Calculated properties

[RPBE//rev-vdW-DF2] CH2C(C)NH2 adsorbed on Co/Si-terminated CoSi2(110) (remark: the same calculation in rev-vdW-DF2 missed its lab check): formation energy (against CH4(g), NH3(g) and H2(g)) = 5.01 eV
[r2SCAN ΔSCF on r2SCAN+rVV10 geometries] (001)-oriented anatase TiO2 after surface hydroxylation (4.7 × 10¹⁴ terminal OH groups/cm²), surface O atom (bonded to Ti, and to Zr of the adsorbate; accepting an H bond from O; 0.1 Å above the adsorbate-free surface's top heavy atom) beside reacted ZrCp(NMe2)3 (turned into C11H24N3Zr (with H from the slab, on O)), 0.78 nm⁻² coverage (remark: its lab check passed, but had no case like this; the real surface's full reconstruction is left out; other products may be lower): core-level O 1s binding energy (from the vacuum level of the adsorbate-free surface, calibrated to one measured line) = 535.18 eV, core-level O 1s binding-energy shift (relative to the substrate's own line) = -0.47 eV, initial-state part of the O 1s shift (relative to the substrate's own line) = -0.66 eV, final-state (screening) part of the O 1s shift (relative to the substrate's own line) = 0.19 eV
[HSE] α-GaN, boron-cadmium pair (BGa–CdGa), charge 0, spin 1/2, about C1 symmetry, nucleus: N with 1 B at 1.61 Å, 2 Ga at 2.03 to 2.04 Å and 1 Cd at 2.35 Å, with the most spin: net p spin on the atom (in its PAW sphere) = 0.439 electrons
[r2SCAN on HSE06 geometries] wurtzite OZn [P63mc, hexagonal], silver-sodium pair (AgZn–NaZn), charge 0, spin 1, about Cs symmetry, nucleus: Ag with 4 O at 2.06 to 2.13 Å, part of the defect and with the most spin (remark: transition-metal guests' couplings missed their lab check; the orbital term is left out, and may be large): isotropic ¹⁰⁷Ag hyperfine coupling a = 60.6 MHz, axial ¹⁰⁷Ag hyperfine coupling b (A∥ = a + 2b) = 5.73 MHz
[HSE06-D3(BJ)//r2SCAN+rVV10] a-SiO2 slab with a surface OH concentration of 4.1 per nm², reaction O-H* + O-SiMe(OMe)2* → (O)2SiMe(OMe)* + MeOH (later ligand exchange; following O-H* + SiMe(OMe)3 → O-SiMe(OMe)2* + MeOH; the grafted Si is bonded to one O of the surface), simulation box cross-sectional area: 1.45 nm2 (remark: one patch of a glass that a learned potential made): lowest unoccupied level of the slab (after the step, with any gaseous product gone, relative to vacuum) = -1.25 eV
[r2SCAN with a full core hole] amorphous Ga-Zn oxide (Ga:Zn = 5:1), O atom (neighbours Ga at 1.88 Å (which has 4 O), Ga at 1.90 Å (5 O), Ga at 1.91 Å (4 O); 2.16 Å from the defect) at an O vacancy (charge +2; the missing O was bonded to 2 Ga and 1 Zn; nearest metals Ga at 2.1 Å, Ga at 2.5 Å, Zn at 2.6 Å, Ga at 2.9 Å and Ga at 3.3 Å), 1 eV broadening, energy scale calibrated to ZnO's measured peak (remark: not checked against measurements; a learned potential made the glass; includes a lasting rearrangement of the glass): peak cross-section of the O K-edge absorption (1st of 2 peaks) = 1.47 Mb, peak cross-section of the O K-edge absorption (2nd of 2 peaks) = 0.95 Mb
[r2SCAN+rVV10 on rev-vdW-DF2 geometries] bare (111)-oriented rhodium surface, ordered monolayer of the sulfonic acid C8H18O3S (R-SO3H → RSO3* + ½ H2, R = octyl), 3.22 molecules/nm², 1 per cell (remark: not checked against measurements): reaction energy per molecule (from the uncoated surface and the gas, negative if favourable) = -1.98 eV, work function of the uncoated surface = 5.25 eV
[DLPNO-CCSD(T)/CBS//B3LYP-D4 plus ωB97M-V/SMD solvation] aqueous cleavage of the Si-O bond of Si(SiH3)3-OH (a cluster model of silicon) by acid hydrolysis with H3O⁺, 3 additional explicit waters, etchant concentration 1 mol/L, direct mechanism with no adduct formation, alternative to the lowest-energy path located (remark: this method missed its lab check; probably too high, as the hydronium must stay beside the bond): Gibbs energy barrier at 25 °C (largest rise from the reactants or any minimum reached first) = 81.7 kJ/mol
[r2SCAN+rVV10] Br/Ir(100) with 0.9 Br atoms nm⁻² adsorbed on the originally clean surface, periodic surface cell, 1.18 nm² in area (remark: this method missed its lab check on level shifts): work function = 5.42 eV, change in work function from the unmodified surface = -0.32 eV
[harmonic transition-state theory on rev-vdW-DF2] reaction Al(C2H5)(EtCp)* → Al(EtCp)* + C2H5* on Al/Ir-terminated IrAl(110) (remark: this method missed its lab check on barriers; an adsorbate's ring lies on the surface, and has nearly left its metal; a much lower path may exist; no saddle was found on the path): log10 of the forward rate constant in s⁻¹ (200 °C) = 2.5, log10 of the forward rate constant in s⁻¹ (300 °C) = 4.7, log10 of the forward rate constant in s⁻¹ (400 °C) = 6.2
[PBEsol on HSE06 geometries] ZrO2/SiO2 on Si(001), interstitial H (charge +1; 1.0 Å into the amorphous SiO2 from the Si/SiO2 interface at the channel's upper face; nearest its centre are H at 0.0 Å, O at 1.0 Å and O at 1.7 Å) in a stack (remark: atoms' shifts narrowly missed their lab check; one small model of the interface): initial-state Si 2p binding-energy shift caused by the defect (one atom 3.9 Å from the defect's centre) = 0.37 eV, initial-state O 1s binding-energy shift caused by the defect (mean over 2 atoms 3.9 Å from the defect's centre) = 0.27 eV
[HSE06 on r2SCAN geometries] non-crystalline In-Zn oxide of metal composition In:Zn = 1:2, In atom (bonded to 6 O; 3.81 Å from the defect) at an O vacancy holding two H (charge 0; as two H on metals; the missing O was bonded to 2 In and 2 Zn; nearest metals In at 2.1 Å, Zn at 2.2 Å, Zn at 2.4 Å, In at 2.8 Å and Zn at 3.0 Å) (remark: such values missed their lab check, which had only other elements; a learned potential made the glass; includes a lasting rearrangement of the glass): quadrupole coupling C_Q of ¹¹⁵In = -195 MHz